RbLiSm2S4 (space group #63) was studied in r2SCAN+rVV10, where its hole mass (along c) equals 0.73 m_e, its hole mass (along a) equals 2.4 m_e and its hole mass (along b) equals 4.8 m_e.
BaMnO2Se (space group #63) was studied in DFT-r2SCAN, where its hole mass (along a) equals 0.84 m_e, its hole mass (along c) equals 2.6 m_e and its hole mass (along b) equals 6.0 m_e.
Within r2SCAN+U, Mn3Cr(PO4)6 (space group #146) is found to have a hole mass (in the ab plane) of 12 m_e and a hole mass (along c) of 7.2 m_e.
Within r2SCAN+U, NaCr(SO4)2 (space group #12) is found to have a hole mass (along a) of 4.1 m_e and a hole mass (along b) of 6.9 m_e.